First-principles data

| Compound | Space group | Case | Method | Remark | Result |
|---|---|---|---|---|---|
| NiCu5 | C2/m | (010) surface, 3.8 Å film | GGA-PBEsol | - | average nearest-neighbour interatomic distance 2.424 Å; film thickness (nucleus to nucleus) 2.398 Å; shortest interatomic distance 2.398 Å |
| Mo3WS4Te4 | - | isolated sheet | r²SCAN | - | average nearest-neighbour interatomic distance 2.518 Å; thickness d from the bottommost to the topmost atom 3.361 Å; a 6.735 Å; average nearest-neighbor distance around W (CN = 6) 2.569 Å; average nearest-neighbor distance around Mo (CN = 6) 2.573 Å |
| Fe2Co3Ga(110) slab | P4/mmm, tetragonal | 8.0 Å thick film | GGA-PBEsol | - | average nearest-neighbour interatomic distance 2.383 Å; film thickness (nucleus to nucleus) 6.576 Å; shortest interatomic distance 2.345 Å |
| AlBNP | P3m1 | (11-20) surface, 4.8 Å film | GGA-PBE | - | average nearest-neighbour interatomic distance 1.689 Å; film thickness (nucleus to nucleus) 3.619 Å; shortest interatomic distance 1.412 Å |
| ZrTiBr2 | P3m1, trigonal | isolated sheet, 1-layer | PBE+D3(BJ) | - | average nearest-neighbour interatomic distance 2.688 Å; thickness d from the bottommost to the topmost atom 6.066 Å; a 3.341 Å |
| Ni2AlBi | Pmn21 | (100) surface, 5.9 Å film | DFT-LDA | - | average nearest-neighbour interatomic distance 2.412 Å; film thickness (nucleus to nucleus) 4.585 Å; shortest interatomic distance 2.300 Å |
| trigonal Te(0001) slab | P3121, trigonal | 11.9 Å thick film | GGA-PBE | doubtful | average nearest-neighbour interatomic distance 3.104 Å; shortest interatomic distance 3.104 Å |
| MoCo2B4 | Immm | (001) surface, 12.4 Å film | GGA-PBEsol | - | average nearest-neighbour interatomic distance 1.921 Å; film thickness (nucleus to nucleus) 10.58 Å; shortest interatomic distance 1.780 Å |
| PtSn4(001) slab | Ccce, orthorhombic | 9.8 Å thick film | GGA-PBE | - | average nearest-neighbour interatomic distance 2.716 Å; film thickness (nucleus to nucleus) 8.567 Å; shortest interatomic distance 2.667 Å |
| Ag2CuSn(100) slab | Pmn21, orthorhombic | 9.2 Å thick film | GGA-PBEsol | - | average nearest-neighbour interatomic distance 2.770 Å; film thickness (nucleus to nucleus) 7.124 Å; shortest interatomic distance 2.668 Å |
| In4AlP3Sb2(010) slab | R3m, rhombohedral | 6.4 Å thick film | GGA-PBEsol | - | average nearest-neighbour interatomic distance 2.537 Å; film thickness (nucleus to nucleus) 5.262 Å; shortest interatomic distance 2.316 Å |
| Ti2CO2(100) slab | I-4m2, tetragonal | 6.5 Å thick film | GGA-PBEsol | - | average nearest-neighbour interatomic distance 1.826 Å; film thickness (nucleus to nucleus) 5.707 Å; shortest interatomic distance 1.436 Å |
| VC | - | slab cut parallel to the (001) plane, roughly 8 Å in thickness, outermost V sites occupied by W | GGA-PBEsol | - | average nearest-neighbour interatomic distance 2.023 Å; thickness d from the bottommost to the topmost atom 6.795 Å; nearest-neighbour separation between a substitutional atom and the host film 1.985 Å |
| FeCoAs2(010) slab | Pmn21, orthorhombic | 15.6 Å thick film | GGA-PBEsol | doubtful | average nearest-neighbour interatomic distance 2.305 Å; film thickness (nucleus to nucleus) 15.02 Å; shortest interatomic distance 2.286 Å |
| HfMoCN(11-20) slab | P3m1, trigonal | 8.9 Å thick film | GGA-PBEsol | - | average nearest-neighbour interatomic distance 2.104 Å; film thickness (nucleus to nucleus) 7.597 Å; shortest interatomic distance 1.983 Å |
| ZrHfC2(10-10) slab | R-3m, rhombohedral | 5.7 Å thick film | r²SCAN | - | average nearest-neighbour interatomic distance 2.127 Å; film thickness (nucleus to nucleus) 4.354 Å; shortest interatomic distance 2.107 Å |